Simulation summary

one Ni atom adsorbed on the Rh(111) slab with an applied equibiaxial tensile strain of 3% was studied in DFT (PBEsol) (remark: not checked against measurements), where its E_d (hopping, easiest direction) equals 0.220 eV.

Within dielectric-dependent range-separated hybrid r2SCAN, substitutional W at the Mo site in a freestanding 2H-MoS₂ monolayer under a compressive biaxial strain of 2% is found to have an equilibrium charge state at midgap of 0.00 e and an only stable charge state q of 0.00 e.

Within HSE06 on r2SCAN geometries, an O atom (of a hydroxyl; neighbours Zn at 2.06 Å (which has 4 O), Zn at 2.09 Å (4 O), In at 2.27 Å (4 O); H at 0.987 Å; 0.99 Å from the defect) at an O vacancy holding two H (charge +2; as one H on metal and a hydroxyl; the missing O was bonded to 2 In, 1 Ga and 1 Zn; nearest metals In at 2.2 Å, Zn at 2.2 Å, In at 2.3 Å, Ga at 2.3 Å and In at 3.4 Å) in amorphous In-Ga-Zn-O (In:Ga:Zn = 5:1:3) (remark: such values missed their lab check; a learned potential made the glass) is found to have a ¹⁷O quadrupole coupling C_Q (eQV_zz/h) of -4.87 MHz and an EFG asymmetry parameter η of 0.29.

strontium- and germanium-codoped wurtzite AlN, with 25% and 25% of cation sites occupied, respectively (stress-free, Al₂₄Sr₁₂Ge₁₂N₄₈ SQS supercell, one configuration) was studied in r2SCAN+rVV10, where its mean BEC of N perpendicular to c equals -2.68 e and its Z*_33(N), mean, with axis 3 along c equals -2.74 e.

Within rev-vdW-DF2, solid Sn(C7H11N2)2 (C7H11N2 has SMILES CN(C)Cc1ccc[n-]1) (P21/c phase, molecular solid, 4 formula units in each primitive cell) (remark: this method missed its lab check on differences between like compounds; probably too high, as the crystal has no thermal expansion or disorder) is found to have a molar sublimation entropy Δ_subS_m(298 K, 1 bar) of 220 J/(mol K).

The band of the umbrella of CH3 bonded to C (mixed with the wag of CH2 bonded to C and N; 7 modes per cell) at the reacting site after the step Si-H* + Hf(NEt2)4 → Si-Hf(NEt2)3* + HNEt2 on Si(100)-(2×1), with one H on each dimer atom (1.2 nm² cell) was studied in DFT (PBEsol) (remark: not checked against measurements; the product may have lower forms; rough, from few k-points), where its in-plane IR intensity per cell (x + y) equals 160 km/mol.

An O atom (bonded to 3 Ga; 2.99 Å from the defect) at an O vacancy holding one H (charge -1; as H on metal; the missing O was bonded to 3 Ga; nearest metals Ga at 1.5 Å, Ga at 1.5 Å, Ga at 1.8 Å, Ga at 3.3 Å and Ga at 3.5 Å) in amorphous Ga-Zn oxide (Ga:Zn = 5:1) was studied in HSE06 on r2SCAN geometries (remark: such values missed their lab check; a learned potential made the glass; metals trap two of the electrons), where its ¹⁷O quadrupole coupling C_Q (eQV_zz/h) equals 3.52 MHz.

the first intermediate in the cleavage of the Ga–N bond of the GaN cluster model GaF₂(H₂O)-NHGa(OH)₂(H₂O) by HF₂⁻ in water (3 further explicit waters, etchant at 1 mol/L, a path on which the metal first binds the new group; at this point: with the bond whole and a new group other than water on the metal) was studied in B3LYP-D4/C-PCM, where its Ga–N_LG distance (LG: leaving group) equals 2.058 angstrom.

Within harmonic transition-state theory on rev-vdW-DF2, the reaction SiCl3OC(CH3)(CHC(CH3)(O))* → acac* + SiCl3* on Ni/Si-terminated NiSi(010) (axes b < a < c) (acac: acetylacetonate) (remark: this method missed its lab check on barriers; the path may rise further; only an estimate, as no saddle converged) is found to have a lg(k_rev/s⁻¹) at 300 °C, site-normalised, unit coverages of -0.5 and a log10 of the reactive sticking coefficient at 300 °C of 0.0.

the reaction Ru(C2H5)Cp(CO)2* → Ru(C2H5)Cp(CO)* + CO* on Ru(10-15) precovered with 11.8 H per nm² (supercell area of 1.69 nm²) was studied in harmonic transition-state theory on RPBE//rev-vdW-DF2 (remark: the saddle has no imaginary mode on a rigid slab; may be too fast, as any rise to the separated fragments isn't counted; the reactant is unbound in this method, so this means little), where its log10 of the forward rate coefficient in s⁻¹ at 200 °C equals 10.4, its log10 of the forward rate coefficient in s⁻¹ at 300 °C equals 10.8 and its log10 of the forward rate coefficient in s⁻¹ at 400 °C equals 11.1.

The reaction Ga(C2H5)2* + F* + C2H6(g) → Ga(C2H5)3* + HF(g) at a top Ga atom (originally bonded to 5 F) on GaF₃(011̄2), fivefold site (2.01 nm² supercell) was studied in r2SCAN+rVV10 (remark: not checked against measurements; a state may be metastable), where its reaction energy of the ligand's uptake equals 1.97 eV.

Within r2SCAN meta-GGA, a Zn atom (bonded to 4 O; 3.74 Å from the defect) at an O vacancy (charge 0; the missing O was bonded to 1 Ga and 2 Zn; nearest metals Ga at 1.5 Å, Zn at 1.5 Å, Zn at 2.1 Å, Ga at 3.2 Å and Zn at 3.4 Å) in amorphous Ga-Zn-O with Ga:Zn = 1:2 (remark: such values missed their lab check; a learned potential made the glass) is found to have a C_Q(⁶⁷Zn) of 28.9 MHz and an EFG asymmetry parameter η of 0.36.

A C atom (in CH3In; bonded to 3 H and In) of the adsorbed product of the step O-H* + O-InMe2* → (O)2InMe* + CH4 (earlier: InMe3 binds at O-H and loses Me as CH4) on hydroxylated rutile SnO₂(110), 4.7 OH_t and 4.7 OH_b per nm² (adsorbate coverage of 0.78 per nm²) was studied in r2SCAN on r2SCAN+rVV10 geometries (remark: the product may have lower forms), where its Bader effective charge of carbon in the ground state equals -0.33 e, its atoms-in-molecules (AIM) charge on C with the core vacancy present and its charge counted equals -1.20 e and its extra electrons in the adsorbate's Bader volumes with the core hole relative to the ground state (overestimate of charge transfer) equals 0.25.

The reaction O-InMe2* → O-In(CH2)* + CH4 (hydrogen transfer between ligands; following O-H* + InMe3 → O-InMe2* + CH4; the grafted In is bonded to one O and one OH of the surface) on α-cristobalite SiO₂(101) with 4.9 Q3 silanols (single Si-OH) per nm² (1.63 nm² supercell) was studied in ωB97M-V//r2SCAN+rVV10 (remark: not checked against measurements; other bonds change too), where its ΔE_rxn (separated products) equals -0.01 eV.

Within r2SCAN+rVV10, the reaction Br* + H* → HBr(g) (recombinative desorption) at two neighbouring rebonded atoms at a step's foot (Si-Br and Ge-H) on stepped silicon (001)-(2×1) surface, rebonded SB edge structure, all other surface sites capped by H (4.73 nm² supercell) is found to have a zero-point vibrational energy (ZPVE) correction to the reaction energy for forming the separated products of -0.07 eV.

Dissolved Be in HfN [Fm-3m] (rich limits set by the pure elements or spontaneous vacancies, ignoring other compounds) was studied in PBEsol on r2SCAN geometries (remark: not checked against measurements), where its equilibrium activation energy for diffusion by the interstitial mechanism, relative to its most stable site (Hf-rich limit) equals 5.23 eV and its equilibrium activation energy for diffusion by the interstitial mechanism, relative to its most stable site (N-rich limit) equals 6.15 eV.

Ti-site Mg in tetragonal strontium titanium oxide [I4/mcm] (μ_tot(q = -1) = 1 μB, μ_tot(q = -2) = 0 μB) was studied in HISS (remark: one charge is never the lowest (negative U); depends on the cell's size; may include a distortion of the host itself; such values missed their lab check), where its ħω_eff, charge state q = -1, along the -1/-2 configuration coordinate equals 34 meV, its Franck–Condon energy E_FC in final charge state -2, from the ground-state geometry of initial charge state -1 equals 1.49 eV, its Huang–Rhys factor S for relaxation in charge state -2 from the geometry of charge state -1 equals 37, its ħω_eff, charge state q = -2, along the -1/-2 configuration coordinate equals 35 meV and its photoluminescence linewidth at 0 K for recombination of a conduction-band electron with the defect in charge state -1 equals 0.59 eV.

Be-site B in wurtzite beryllium monoxide (total spin moment of 0 μB in the -3 charge state and 1 μB in the -4 charge state, with a metastable structure in the -3 charge state) was studied in r2SCAN meta-GGA (remark: the same atoms are lower as another defect; an unsure charge correction; this method missed its lab check), where its transition level (-3/-4) above E_v equals 7.55 eV and its transition level (-3/-4) below E_c equals 1.01 eV.

Within r2SCAN on HSE06 geometries, Al-site Hf in w-aluminium nitride (charge -1, spin 1, about Cs symmetry, nucleus: Al with 4 N at 1.87 to 1.90 Å, 3.07 Å from the atom with the most spin) (remark: the ground state is unsure) is found to have a ²⁷Al C_Q of -1.33 MHz and a spin-up minus spin-down electron count in the atom's Voronoi cell of 0.014 electrons.

a Si vacancy with added H near the interface of nitrided SiO2 on 4H-SiC(11-20) (2.2 Å deep in the 4H-SiC, measured from interface 1) was studied in TASK (remark: one site in one model; a metastable level in HSE06; the passivant doesn't stay bonded at the defect; the defect moves or rebonds away from this site; includes a wider rearrangement of the stack; its depth differs with its charge; the same calculation in HSE06 missed its lab check), where its ε(+2/+1) − E_VBM, 4H-SiC equals 0.89 eV.

Within r2SCAN+rVV10, a neutral Sn atom on Al's site in clean AlSb (110) facet (1.61 nm² supercell) (remark: this method missed its lab check) is found to have a segregation energy from the sixth atomic layer to the top atomic layer, negative if favourable of -0.92 eV, a ΔE_seg from layer 6 to layer 2, negative when the atom prefers layer 2 of -0.31 eV, a segregation energy from the 6th to the 3rd atomic layer, negative if favorable of -0.27 eV and a segregation energy to the 4th atomic layer from the 6th (negative = energetically favored) of -0.16 eV.

The recoil ejection of N from the surface of freestanding 1L h-BN (one trajectory with 20.66 eV imparted along the outward normal to the topmost atom, N, held to the surface by 3 N-B bonds, 4.06 nm² surface cell at 0 K) was studied in r2SCAN molecular dynamics, where its max. N restoring force equals 10.06 eV/Å, its vertical rise Δz of N at maximum force equals 1.25 angstrom, its polar angle of the outgoing velocity as the N comes free equals 10 °, its lateral kinetic energy of the N atom as it clears the surface equals 0.04 eV, its kinetic energy in the slab upon escape of the nitrogen atom equals 3.75 eV and its maximum substrate atom displacement at the moment of N escape equals 0.74 angstrom.

Within HSE06 hybrid DFT, an interstitial As atom in ordered Hf₀.₅Zr₀.₅O₂ [Cmmm] (remark: a lower state may be missing; a charge may not be stable; the carriers may be the host's own; the host's gap may be too narrow; this method missed its lab check) is found to have a transition level (-4/-5) below E_c of 0.33 eV.

Within a mean-field microkinetic model on optB88-vdW//rev-vdW-DF2 (worse than guessing on published processes), Ti₅Si₃-on-Ti₅Si₃(0001) thermal ALD (Si/Ti-terminated starting surface, TiCl₄ pulse then SiH₄ pulse) (doses: 10 Pa for 2 s then 100 Pa for 10 s, with 5 s purges) (remark: this model missed its lab check; some by-products' volatility is assumed; self-limited growth, off the film's composition) is found to have a net Si atom uptake per ALD cycle at 300 °C of 5.7 atoms/nm², a net Ti atom uptake per ALD cycle at 300 °C of 2.9 atoms/nm², a net Si atom uptake per ALD cycle at 400 °C of 5.0 atoms/nm² and a net Ti atom uptake per ALD cycle at 400 °C of 2.5 atoms/nm².

Within r2SCAN+rVV10, polar orthorhombic (Pca21) Hf0.5Zr0.5O2 with Ge on 6.25% of the cation sites and Ce on 6.25% of the cation sites (stress-free, one quasi-random Hf14Zr14Ge2Ce2O64 cell, uniform polarization reversal through the tetragonal structure) is found to have a mean anion displacement between the two polarization states, relative to the cations of 0.452 angstrom and a path-averaged dynamical charge of the anion of -1.93 e.

Within HSE06 hybrid DFT, Br on O's site in bixbyite In2O3 [Ia-3] (charge +2, spin 1/2, about C1 symmetry, nucleus: In with 5 O at 2.06 to 2.22 Å and 1 Br at 2.97 Å, 5.12 Å from the atom with the most spin) (remark: the isotropic part lacks core polarization) is found to have a ¹¹⁵In isotropic hyperfine constant of -45.5 MHz and an axial component of the ¹¹⁵In hyperfine tensor, (A∥ − a_iso)/2 of 2.23 MHz.

Within HISS, a Ca–P defect pair (Ca(Ga)–P(N)) in wurtzite gallium mononitride (total spin moment of 0 μB in the +3 charge state and 1 μB in the +2 charge state, with a metastable structure in the +3 charge state) (remark: it has rearranged away from the named sites; one charge is never the lowest (negative U); the same atoms are lower as another defect; such values missed their lab check) is found to have an E_em for electron capture at q = +3 (vertical, if radiative) of 3.00 eV and a vertical absorption energy for exciting a valence band electron to the defect at charge +3 of 1.06 eV.

A Cl atom (bonded to Mo, and to Ti of the surface; one of 3 alike) of intact adsorbed MoOCl4 on clean TiN(100) (adsorbate coverage of 0.86 per nm²) was studied in r2SCAN on r2SCAN+rVV10 geometries (remark: partly dissociated, with a bond stretched by over 18%; may be in another magnetic state; may include a change of magnetic state), where its atoms-in-molecules (AIM) charge on Cl with the core vacancy present and its charge counted equals -0.02 e and its extra electrons in the adsorbate's Bader volumes with the core hole relative to the ground state (overestimate of charge transfer) equals 0.66.

the reaction Co(acac)3* → Co(acac)2* + acac* on Si-terminated CoSi2(111) precovered with 6.1 H per nm² (1.49 nm² cell, acac: acetylacetonate) was studied in rev-vdW-DF2 (remark: this method missed its lab check on clean surfaces' barriers; DFT didn't follow the whole path), where its activation energy from the adsorbed reactant equals 0.90 eV and its apparent activation barrier, referenced to the gas-phase reactant equals 0.19 eV.

Ti-site Ru in rutile (titanium(IV) oxide) (charge 0, spin 1, about D2h symmetry, nucleus: O with 2 Ti at 1.91 to 1.97 Å and 1 Ru at 2.00 Å, 2.0 Å from the atom with the most spin, mean of 4 alike) was studied in HSE06 hybrid DFT, where its local p-channel spin population (PAW-sphere projection) equals 0.031 electrons.

the TS of the protolysis Al(CH₃)(OH)Cl(g) + H₂O(g) → Al(OH)₂Cl(g) + CH₄(g) (on the singlet potential energy surface) was studied in ωB97X-D3(BJ), where its Al-C distance (breaking bond) equals 2.09 angstrom, its order of the breaking aluminum-carbon bond from Mayer analysis equals 0.71, its H-O distance (breaking bond) equals 1.21 angstrom, its order of the breaking hydrogen-oxygen bond from Mayer analysis equals 0.46, its incipient Al–O bond distance equals 1.84 angstrom and its MBO(Al···O) for the bond being formed equals 0.73.

*CHCHO → *C₂H₂ + *O over Ir(100) was studied in RPBE//rev-vdW-DF2, where its activation energy from the adsorbed reactant equals 0.91 eV.